Calculated properties

Within r2SCAN meta-GGA, a Zn atom (bonded to 4 O; 2.06 Å from the defect) at an O vacancy (charge 0; the missing O was bonded to 1 Ga and 2 Zn; nearest metals Ga at 1.6 Å, Zn at 1.7 Å, Zn at 2.1 Å, Zn at 2.9 Å and Ga at 3.0 Å) in low-density a-InGaZnO4 model with ρ = 5.24 g·cm⁻³ (remark: not checked against measurements; a learned potential made the glass; includes a lasting rearrangement of the glass; with the core hole its sign may differ) is found to have a ΔE_B(Zn 1s, initial state) with respect to the pristine-film Zn average of 0.00 eV and an initial-state ΔBE(Zn 1s) vs. the same atom without the defect of 0.09 eV.